First-principles data

β-MnB4O7, (110) facet, B termination above O, from the bulk band edges / r2SCAN+U / electron affinity: 0.65 eV
CaZrSi2O7 (C2), F on O's site, site 4c at 0.12 0.79 0.28, in the growth that favours it most / r2SCAN with HSE06 band edges (remark: further charges may be stable) / formation energy with Fermi level in mid gap: 0.20 eV
HoRh (Pm-3m), (100) surface, ending in half a plane of Ho over Rh / r²SCAN / work function: 2.33 eV
monoclinic Ti2Sr5N6 (C2/c, no. 15), nitrogen vacancy, 8f (0.06, 0.48, 0.38) / r2SCAN with HSE06 band edges / unpaired electrons (charge +2): 1 / unpaired electrons (charge +1): 0.00 / unpaired electrons (charge 0): 1
Sr6Mg7H26 (C2/m), (51-2) surface, ending in half a plane of H over H, H, half a plane of H and 2 H / r²SCAN / tensile surface stress averaged over directions: 0.6 N/m
beta-Ga2O3 (C2/m, no. 12), gallium vacancy adjacent to gallium-site indium / HSE06 (remark: In_Ga–v_Ga can rearrange into a lower defect) / transition level above valence band (0/-1): 1.18 eV / transition level below conduction band (0/-1): 3.00 eV / transition level above valence band (-1/-2): 2.10 eV / transition level below conduction band (-1/-2): 2.08 eV
tetragonal BeHgSe2 (I-42d, no. 122), mercury-site europium / r2SCAN with HSE06 band edges / transition level above valence band (+1/0): 0.54 eV / transition level below conduction band (+1/0): 1.32 eV
orthorhombic HgCuSeBr (Pmma, no. 51) / r2SCAN+rVV10 / nearest neighbours (Cu–Se): 2.39 Å / nearest neighbours (Cu–Br): 2.44 Å / nearest neighbours (Hg–Se): 2.51 Å
tetragonal CdMgTe2 (I-42d, no. 122), cadmium vacancy, Δμ at the growth limit of lowest defect ΔHf / r2SCAN+rVV10 with HSE06 band edges / formation energy with Fermi level in mid gap: 1.42 eV
MgO (Fm-3m), Ti on Mg's site next to a vacancy of O / PBE0 / transition level above valence band (+3/+2): 2.88 eV / transition level above valence band (+2/+1): 3.53 eV / transition level above valence band (+1/0): 4.99 eV / transition level above valence band (0/-1): 6.67 eV
hexagonal Mg6ScCa (P-6m2, no. 187), (10-11) facet, ScMg termination above CaMg / r²SCAN / work function: 3.15 eV
Li2TaNbO6 (R3), O vacancy, site 9b at 0.05 0.34 0.78 / HSE06 (remark: further charges may be stable) / emission width at 300 K (hole capture at charge +1): 0.65 eV
monoclinic Zn2MgSe3 (Cc, no. 9), (010) facet, Zn2Se2 termination above MgZnSe2 and, on the other side, MgZnSe2 termination above MgZnSe2 / r²SCAN / mean surface energy: 0.45 J/m² / mean tensile surface stress averaged over directions: 0.2 N/m
β-Si3N4, silicon-site hafnium adjacent to silicon-site boron / HSE06 / transition level above valence band (0/-1): 0.90 eV / transition level below conduction band (0/-1): 4.87 eV
monoclinic SnPuBr6 (C2/m, no. 12) / r2SCAN+rVV10 / nearest neighbours (Pu–Br): 2.76 Å / nearest neighbours (Sn–Br): 2.90 Å
BaGa4O7 (Pmn21), Mg on Ga's site, site 4b at 0.25 0.19 0.48 / r2SCAN with HSE06 band edges / transition level above valence band (0/-1): 1.13 eV / transition level below conduction band (0/-1): 3.45 eV